Computed values

Task: estimate the GGA-PBEsol result for the band of the C-C stretch of CH3 bonded to C (mixed with the rock of CH3 bonded to C; the lower in wavenumber of 2 such; 4 modes per cell) at the reacting site after the step O-H* + Hf(NEt2)4 → O-Hf(NEt2)3* + HNEt2 on α-cristobalite SiO2(101) with 4.9 single silanols per nm² (1.6 nm² cell) (remark: the product may have lower forms).
Answer: mean length of the stretching bonds 1.522 Å

Q: What does GGA-PBEsol give for the band of the antisymmetric C-H stretch of CH3 bonded to Si (the higher in wavenumber of 2 such; 2 modes per cell) at the reacting site after the step SiMe3(NMe2) → SiMe3* + NMe2* on bare (0001) facet of β-phase Si₃N₄ (A_cell = 1.5 nm²) (remark: the product may have lower forms)?
A: The mean length of the stretching bonds is 1.096 Å.

Q: What does rev-vdW-DF2 give for the band of the Si-O stretch of OH bonded to Hf and Si (2 modes per cell) at the reacting site after the step O-H* + HfCl4 → O-HfCl3* + HCl on OH-terminated Si(111) (one OH per surface Si atom) (A_cell = 1.2 nm²) (remark: an idealized termination; the product may have lower forms)?
A: The mean length of the stretching bonds is 1.742 Å.